Calculated properties

| compound | theory | remark | Schottky barrier to the conduction band [eV] | Schottky barrier to the valence band [eV] |
|---|---|---|---|---|
| TaIr/Ge (001) interface | r2SCAN with HSE06 band edges | this method failed its lab check | 0.57 | 0.08 |
| Pt2Ge/GaN (000-1) interface | r2SCAN with HSE06 band edges | this method failed its lab check | 1.53 | 1.62 |
| NaTl-type LiGa (100)/rhombohedral CuRhO2 (01-12) Schottky contact | r2SCAN+rVV10 with HSE06 band edges | this method failed a lab check: a barrier's change between two metals on one substrate | 1.17 | 1.12 |
| TiSi/Si (111) interface, with segregated La | r2SCAN with HSE06 band edges | this method failed its lab check | 0.41 | 0.71 |
| HfIr3/6H-SiC (0001) interface | r2SCAN with HSE06 band edges | this method failed its lab check | 1.11 | 1.80 |
| ScCu2Ga/InAlAs2 (001) interface | r2SCAN with HSE06 band edges | this method failed its lab check | 0.15 | 1.21 |
| trigonal Ta2C (0001)/tetragonal AgInS2 (110) Schottky contact | r2SCAN+rVV10 with HSE06 band edges | this method failed a lab check: a barrier's change between two metals on one substrate | -0.12 | 1.57 |
| TiSi/Si (001) interface, with segregated Be | r2SCAN with HSE06 band edges | this method failed its lab check | 0.52 | 0.60 |
| pyrochlore Bi2Ru2O7 (111)/cubic Ge (111) Schottky contact | r2SCAN+rVV10 with HSE06 band edges | this method failed a lab check: a barrier's change between two metals on one substrate | 0.78 | -0.10 |
| η′-Cu6Sn5 (001)/cubic AlP (100) Schottky contact | r2SCAN+rVV10 with HSE06 band edges | this method failed a lab check: a barrier's change between two metals on one substrate | 0.94 | 1.32 |
| PtTe2 monolayer/ZrC (100) | r2SCAN+rVV10 with HSE06 band edges | this method failed a lab check: a barrier's change between two contacts, against spectra | 0.436 | 0.215 |
| monolayer PdSe2 on Ta(100) | r2SCAN+rVV10 with HSE06 band edges | the sheet didn't stay whole; this method failed a lab check: a barrier's change between two contacts, against spectra | 1.308 | 0.937 |
| Co/BP (001) interface | r2SCAN with HSE06 band edges | this method failed a lab check: a barrier's change between two contacts on one III–V crystal; this method failed a lab check: a barrier's change between two nitrides or other such compounds on Si or Ge | 1.16 | 0.79 |
| TiAl3 on AlGaN2(000-1) | r2SCAN with HSE06 band edges | this method failed its lab check | 1.39 | 2.79 |
| C49 ZrSi2 (021)/orthorhombic Sr2Sn (001) Schottky contact | r2SCAN+rVV10 with HSE06 band edges | this method failed a lab check: a barrier's change between two metals on one substrate | 0.28 | 0.24 |
| face-centered cubic Ag (110)/chalcopyrite MgGeAs2 (110) Schottky contact | r2SCAN+rVV10 with HSE06 band edges | this method failed a lab check: a barrier's change between two metals on one substrate | 0.94 | 0.57 |